## gas-phase reaction SiH3(NHtBu) → SiH3 + NHtBu
ωB97M-V//PBE0-D3(BJ) results
remark: not checked against measurements
BDE_298: 407.6 kJ mol⁻¹
ΔG_rxn at 298 K and 1 bar: 357 kJ mol⁻¹
ΔG_rxn at 500 K and 1 bar: 321 kJ mol⁻¹
ΔG_rxn at 700 K and 1 bar: 286 kJ mol⁻¹

## gas-phase reaction ZrCl3(SH) → ZrCl3 + SH
r2SCAN-D4//PBE0-D3(BJ) results
remark: not checked against measurements
BDE_298: 361.6 kJ mol⁻¹

## gas-phase reaction Pt(C2H4)(CO)3 → Pt(C2H4)(CO)2 + CO
PBE0-D3(BJ) results
remark: not checked against measurements
BDE_298: 20.6 kJ mol⁻¹
ΔS of reaction at T = 298 K and p = 1 bar: 127 J/(mol K)

## the gas-phase reaction YCl3(PH3) → YCl3 + PH3
PBE0-D3(BJ) results
remark: not checked against measurements
BDE_298: 84.6 kJ mol⁻¹
ΔS of reaction at T = 298 K and p = 1 bar: 129 J/(mol K)

## the gas-phase reaction TaF4(OH) → TaF4 + OH
CCSD(T)//PBE0-D3(BJ) results
remark: not checked against measurements
BDE_298: 488.2 kJ mol⁻¹

## the gas-phase reaction In(NMe2) → In + NMe2
CCSD(T)//PBE0-D3(BJ) results
remark: not checked against measurements; spin-orbit coupling is treated only roughly
BDE_298: 244.4 kJ mol⁻¹

## gas-phase reaction NbCl4(SMe) → NbCl4 + SMe
PBE0-D3(BJ) results
remark: not checked against measurements
BDE_298: 199.8 kJ mol⁻¹
ΔS of reaction at T = 298 K and p = 1 bar: 175 J/(mol K)

## gas-phase reaction InMe2(iPr-amd) → InMe2 + iPr-amd, iPr-amd: N,N'-diisopropylacetamidinato
ωB97M(2)//PBE0-D3(BJ) results
remark: not checked against measurements
BDE_298: 374.3 kJ mol⁻¹

## gas-phase reaction TiCl4(NH2Me) → TiCl4 + MeNH2
ωB97M(2)//PBE0-D3(BJ) results
remark: not checked against measurements
BDE_298: 80.1 kJ mol⁻¹

## gas-phase reaction RuI4 → RuI3 + I
CCSD(T)//PBE0-D3(BJ) results
remark: not checked against measurements; the program warned about an electronic state
BDE_298: 185.6 kJ mol⁻¹

## the gas-phase reaction Mn(allyl)2 → Mn(allyl) + allyl
CCSD(T)//PBE0-D3(BJ) results
remark: not checked against measurements; a ground state's spin is unsure; a large T1 diagnostic; the program warned about an electronic state
BDE_298: 217.4 kJ mol⁻¹

## gas-phase reaction Cu(acac)(CNMe) → Cu(acac) + CNMe, CNMe: methyl isocyanide, acac: acetylacetonato
ωB97M(2)//PBE0-D3(BJ) results
remark: this method missed its lab check
BDE_298: 191.5 kJ mol⁻¹

## the gas-phase reaction AsCl2(NMe2) → AsCl2 + NMe2
r2SCAN-D4//PBE0-D3(BJ) results
remark: not checked against measurements
BDE_298: 228.9 kJ mol⁻¹

## the gas-phase reaction ZnMe(SH) → ZnMe + SH
ωB97M-V//PBE0-D3(BJ) results
remark: not checked against measurements
BDE_298: 363.3 kJ mol⁻¹
ΔG_rxn at 298 K and 1 bar: 326 kJ mol⁻¹
ΔG_rxn at 500 K and 1 bar: 300 kJ mol⁻¹
ΔG_rxn at 700 K and 1 bar: 273 kJ mol⁻¹

## gas-phase reaction SnMe3(NH2) → SnMe2(NH2) + Me
r2SCAN-D4//PBE0-D3(BJ) results
BDE_298: 250.2 kJ mol⁻¹

## gas-phase reaction Mn(dmamp)2 → Mn(dmamp) + dmamp, dmamp: 1-dimethylamino-2-methyl-2-propoxo
ωB97M(2)//PBE0-D3(BJ) results
remark: not checked against measurements; the functionals disagree widely
BDE_298: 432.0 kJ mol⁻¹

## the gas-phase reaction MoH4 → MoH3 + H
r2SCAN-D4//PBE0-D3(BJ) results
remark: not checked against measurements
BDE_298: 247.3 kJ mol⁻¹

## the gas-phase reaction BiMe2(NMe2) → BiMe2 + NMe2
ωB97M-V//PBE0-D3(BJ) results
remark: not checked against measurements
BDE_298: 177.2 kJ mol⁻¹
ΔG_rxn at 298 K and 1 bar: 124 kJ mol⁻¹
ΔG_rxn at 500 K and 1 bar: 87 kJ mol⁻¹
ΔG_rxn at 700 K and 1 bar: 51 kJ mol⁻¹

## gas-phase reaction YCl2I → YCl2 + I
ωB97M-V//PBE0-D3(BJ) results
remark: not checked against measurements
BDE_298: 365.1 kJ mol⁻¹
ΔG_rxn at 298 K and 1 bar: 328 kJ mol⁻¹
ΔG_rxn at 500 K and 1 bar: 301 kJ mol⁻¹
ΔG_rxn at 700 K and 1 bar: 275 kJ mol⁻¹

## gas-phase reaction MoCl5(OEt) → MoCl5 + OEt
ωB97M(2)//PBE0-D3(BJ) results
remark: not checked against measurements
BDE_298: 210.6 kJ mol⁻¹

## gas-phase reaction SiCl3(O2CH) → SiCl3 + O2CH
PBE0-D3(BJ) results
remark: not checked against measurements
BDE_298: 452.2 kJ mol⁻¹
ΔS of reaction at T = 298 K and p = 1 bar: 178 J/(mol K)

## gas-phase reaction TeEt2 → TeEt + Et
r2SCAN-D4//PBE0-D3(BJ) results
BDE_298: 192.7 kJ mol⁻¹

## gas-phase reaction HfH(OMe)3 → HfH(OMe)2 + OMe
CCSD(T)//PBE0-D3(BJ) results
remark: not checked against measurements
BDE_298: 531.4 kJ mol⁻¹

## the gas-phase reaction ZrCp2Me2 → ZrCp2Me + Me
PBE0-D3(BJ) results
remark: not checked against measurements
BDE_298: 251.1 kJ mol⁻¹
ΔS of reaction at T = 298 K and p = 1 bar: 179 J/(mol K)